Q: What does PBE give for MnB2ZrO6 (space group R-3)?
A: The volumetric mass density is 4.126 g/cm³, the mean distance to the closest neighbouring atom is 1.546 Å, the lattice parameter a is 4.855 Å, the lattice parameter c is 15.60 Å and the average nearest-neighbor distance at the 6-coordinate Mn site is 2.232 Å.

Task: estimate the PBEsol result for Hf₃N₈Si₃ (space group C2).
Answer: volumetric mass density 7.489 g/cm³, mean distance to the closest neighbouring atom 1.800 Å, lattice parameter a 9.255 Å, lattice parameter b 7.349 Å, lattice parameter c 6.590 Å and conventional unit-cell parameter β 133.6 °

Task: estimate the PBEsol result for CaSnS2 (space group R-3m).
Answer: volumetric mass density 3.945 g/cm³, mean distance to the closest neighbouring atom 2.843 Å, lattice parameter a 4.027 Å, lattice parameter c 20.05 Å and average nearest-neighbor distance at the 6-coordinate Sn site 2.904 Å

Task: estimate the LDA result for ordered Ga₀.₇₅Al₀.₂₅P (space group Cm).
Answer: volumetric mass density 3.797 g/cm³, mean distance to the closest neighbouring atom 2.334 Å, lattice parameter a 14.17 Å, lattice parameter b 3.807 Å, lattice parameter c 6.590 Å and conventional unit-cell parameter β 117.7 °

Task: estimate the PBE result for Al₂AsGa₂N₃ (space group Cm).
Answer: volumetric mass density 4.609 g/cm³, mean distance to the closest neighbouring atom 1.994 Å, lattice parameter a 12.66 Å, lattice parameter b 3.343 Å, lattice parameter c 5.981 Å and conventional unit-cell parameter β 117.9 °

Q: What does LDA give for cubic O₃SrTi (space group Pm3̄m)?
A: The volumetric mass density is 5.291 g/cm³, the mean distance to the closest neighbouring atom is 2.091 Å, the lattice parameter a is 3.862 Å and the average nearest-neighbor distance at the 12-coordinate Sr site is 2.731 Å.
Experiment gives it a density of 5.116 g/cm³ (perovskite, cubic, 298 K, X-ray) and a = 3.905 Å (perovskite, 298 K, cubic or pseudocubic cell).

Q: What does PBEsol give for CaCd2S3 (space group Cmmm)?
A: The volumetric mass density is 4.237 g/cm³, the mean distance to the closest neighbouring atom is 2.580 Å, the lattice parameter a is 5.146 Å, the lattice parameter b is 14.56 Å, the lattice parameter c is 3.777 Å and the average nearest-neighbor distance at the 8-coordinate Ca site is 3.070 Å.

Task: estimate the PBE result for ordered LiMg₀.₅Cd₀.₅ (space group Fm3̄m).
Answer: volumetric mass density 3.336 g/cm³, mean distance to the closest neighbouring atom 2.898 Å, lattice parameter a 6.693 Å and average nearest-neighbor distance at the 8-coordinate Cd site 2.898 Å

Q: What does PBE+D3(BJ) give for Pt₂S₅SeZr (space group P3m1)?
A: The volumetric mass density is 6.900 g/cm³, the mean distance to the closest neighbouring atom is 2.463 Å, the lattice parameter a is 3.610 Å, the lattice parameter c is 15.36 Å and the average nearest-neighbor distance at the 6-coordinate Pt site is 2.425 Å.

Task: estimate the PBE result for rock-salt AgCl (space group Fm3̄m).
Answer: volumetric mass density 5.403 g/cm³, mean distance to the closest neighbouring atom 2.803 Å, lattice parameter a 5.606 Å and average nearest-neighbor distance at the 6-coordinate Ag site 2.803 Å
Experiment gives it a density of 5.56 g/cm³ (cerargyrite, given as specific gravity) and a = 5.54 Å (fcc).

Q: What does PBE give for KLi₂PS₄ (space group I4̄2m)?
A: The volumetric mass density is 2.011 g/cm³, the mean distance to the closest neighbouring atom is 2.318 Å, the lattice parameter a is 6.509 Å, the lattice parameter c is 8.272 Å and the average nearest-neighbor distance at the 4-coordinate Li site is 2.539 Å.

Q: What does PBE give for Ba2LaNbO6 (space group Fm-3m)?
A: The volumetric mass density is 5.973 g/cm³, the mean distance to the closest neighbouring atom is 2.261 Å, the lattice parameter a is 8.750 Å and the average nearest-neighbor distance at the 6-coordinate La site is 2.368 Å.
Measurements on it find a = 8.592 Å (cubic).